[r2SCAN+rVV10] MoNSeO7 (P1, triclinic): magnetic moment = 0.00 Bohr magnetons per atom
[r2SCAN+rVV10] TiZnSb2O6 (R-3m, rhombohedral): formation energy = -1.86 eV/atom
[r2SCAN+rVV10] MgYPTe (102) (Pnma, orthorhombic): γ_surf = 0.79 J/m2
[DFT (r2SCAN)] HfSi6 (Cmcm, orthorhombic): formation energy = -0.08 eV/atom
[DFT (r2SCAN)] Mg9TcC10N20 (P-3m1, trigonal) (remark: the magnetic order is undecided): magnetic moment = 0.03 Bohr magnetons per atom
[r2SCAN+rVV10] Sr2MgS3 (P63/mmc): atomic volume = 24.2 Å³/atom
[DFT-PBEsol] GaPtNi6 (112) (P4/mmm, tetragonal): γ_surf = 1.94 J/m2
[r2SCAN+U] Fe2NiSiO6 (P-3, trigonal): maximum atomic magnetic moment μ_max = 3.96 μB, μ0M = 0.00 T, lowest energy among non-FM spin configurations, referenced to FM = -165 meV per magnetic atom
[DFT (r2SCAN)] MnThSiH (P4/nmm, tetragonal): atomic volume = 15.9 Å³/atom
[r2SCAN+U] V7ZnO12 (P1, triclinic): formation energy = -2.38 eV/atom
[DFT (r2SCAN)] WZrN2 (10-1) (P21/m, monoclinic): workfunction = 2.75 eV
[DFT (r2SCAN)] WN (P63/mmc, hexagonal): calculated density = 16.12 g/cm^3, cohesive energy (E_coh) = 6.28 eV/atom, total DOS at the Fermi energy = 0.594 per eV per atom; vs expt.: WN (phase not stated): density 15940 kg/m³
[HSEsol] NaK2Sb (P63/mmc, hexagonal): magnetic moment = 0.00 Bohr magnetons per atom
[DFT (r2SCAN)] Ti2TcO6 (Pbcn): bulk modulus B0 = 233 GPa
[DFT (r2SCAN)] Ge3MoN3 (P-62m): formation energy = -0.09 eV/atom
[r2SCAN+U] FeCoNiCuO4 (P21/m, monoclinic): formation energy = -1.24 eV/atom
[r2SCAN+rVV10] InCo2AgTe6 (P21/c, monoclinic): atomic volume = 27.4 Å³/atom
[r2SCAN+U] CoAgCaF6 (Pmmm, orthorhombic): maximum atomic magnetic moment μ_max = 3.12 μB, μ0M = 0.00 T, lowest energy among non-FM spin configurations, referenced to FM = -48 meV per magnetic atom
[r2SCAN+DMFT at 600 K with a fixed double counting, paramagnetic] ZnCo (P4/mmm, tetragonal), double counting: fixed, bands: r2scan, kelvin: 600: PM-state E_gap (DMFT) = 0.0 eV
[Boltzmann equation in PET-OMat, on a structure that the potential relaxed and DFT didn't] FeCsSiO4 (Pmc21, orthorhombic), temperature: 300 (remark: without scattering by spins): lattice thermal conductivity κb at 300 K from BTE calculations with an ML potential = 0.97 W m-1 K-1, c-axis phonon thermal conductivity κph at T = 300 K (Boltzmann transport equation, MLFF) = 2.46 W m-1 K-1
[DFT (r2SCAN)] ZrSc2PtO6 (Cm, monoclinic): formation energy = -3.09 eV/atom
[r2SCAN+U] MnAlF7 (C2) (remark: the magnetic order is undecided): maximum atomic magnetic moment μ_max = 2.37 μB, μ0M = 0.36 T, lowest energy among non-FM spin configurations, referenced to FM = 0.0 meV per magnetic atom
[DFT (r2SCAN)] NiCo7 (Fm-3m, cubic): maximum atomic magnetic moment μ_max = 1.99 μB, μ0M = 1.86 T, modulus of the electron spin polarization P(EF) = 68 %, lowest energy among non-FM spin configurations, referenced to FM = 117 meV per magnetic atom
[DFT (r2SCAN)] Ta2ZnO5 (C2/c, monoclinic): formation energy = -2.41 eV/atom
[DFT (r2SCAN)] Co2Fe2B (C2/m, monoclinic): magnetic moment = 1.68 Bohr magnetons per atom
[r2SCAN+rVV10] MoBa2N2 (P-1, triclinic): formation energy = -0.80 eV/atom
[r2SCAN+U] Co3CuO4 (R-3m, rhombohedral): formation energy = -1.07 eV/atom
[r2SCAN+U] TiFe2BaO6 (C2/m, monoclinic): calculated density = 5.05 g/cm^3, formation energy with respect to competing phases = 52 meV/atom
[r2SCAN+rVV10] Sn2O4Se (Cm, monoclinic): magnetic moment = 0.00 Bohr magnetons per atom
[DFT (r2SCAN)] Zn2AgTlO4 (11-20) (R-3m, rhombohedral): γ_surf = 0.79 J/m2
[r2SCAN+rVV10] ScSbSe2 (P21/m, monoclinic): formation energy = -1.26 eV/atom
[r2SCAN+rVV10] Nb2Sn2O5 (P21/c, monoclinic): atomic volume = 15.3 Å³/atom